Calculated properties

r2SCAN predicts that PaCo2Ni (space group P4/mmm) has a mean interband ε2 from 800 to 2500 nm of 17.
r2SCAN+rVV10 shifted to the HSE06 gap predicts that TiO(IO3)2 (space group No. 36) has a refractive index at long wavelengths of 2.13, an electronic permittivity of 4.54, a refractive index at 589 nm of 2.21, a birefringence at long wavelengths of 0.200, a birefringence at 589 nm of 0.230 and a Abbe number of 20.
r2SCAN gives ScCo2Ga3 (space group No. 63) a resistivity times mean free path along worst axis of 21.1 ×10⁻¹⁶ Ω m².
r2SCAN+rVV10 gives GeTeSe (space group No. 1) a hole mass (along a) of 0.31 m_e, a hole mass (at 19° from [011]) of 4.1 m_e and a hole mass (at 14° from [01−1]) of 7.5 m_e.
r2SCAN predicts that Sr6ZnAl (space group No. 139) has a bulk modulus of 18 GPa.
r2SCAN gives BaIrP (space group No. 198) a wavelength (dip in reflectance) of 670 nm and a reflectance (dip in reflectance) of 35 %.
r2SCAN shifted to the HSE06 gap gives Ba2UO2(PO4)2 (space group No. 12) a refractive index at 589 nm (along b) of 1.71, a refractive index at 589 nm (nearly perpendicular to the bc plane) of 1.73 and a refractive index at 589 nm (at 6° from c) of 1.79.
r2SCAN predicts that TiNiRuPt (space group No. 47) has a unscreened plasma energy of free electrons of 4.71 eV, a least unscreened plasma energy over polarisations of 4.04 eV, a lowest plasmon of 22.46 eV, a sunlight absorbed by an opaque piece of 36 %, a daylight through a 10 nm film of 8 % and a width of hyperbolic range of 0.00 eV.